First-principles data

TASK run on O vacancy with 2 N in place of 2 O beside it near the interface of orthorhombic Hf0.5Zr0.5O2(100) on amorphous SiO2, in o-Hf₀.₅Zr₀.₅O₂, 0.7 Å away from interface 1 (remark: one site in one model; involves a charge at which two N have bonded as N2 or its anion; the defect moves or rebonds away from this site; includes a wider rearrangement of the stack; its depth differs with its charge; the same calculation in HSE06 missed its lab check) finished: thermodynamic transition level (+6/+4) with respect to the valence band maximum of orthorhombic Hf₀.₅Zr₀.₅O₂ = 1.48 eV
TASK run on H interstitial near the o-Hf₀.₅Zr₀.₅O₂(100)/a-Al₂O₃ interface, 0.9 Å into the orthorhombic Hf0.5Zr0.5O2 from interface 2, bonded to 1 O at charge +1, bonded to 1 Al + 1 Hf + 1 Zr at charge -1 (remark: one site in one model; a metastable level in HSE06; the H stays a proton, with its electrons on the stack's own atoms; the same calculation in HSE06 missed its lab check) finished: thermodynamic transition level (+1/0) with respect to the valence band maximum of orthorhombic Hf₀.₅Zr₀.₅O₂ = 4.82 eV, thermodynamic transition level (0/-1) with respect to the valence band maximum of orthorhombic Hf₀.₅Zr₀.₅O₂ = 1.11 eV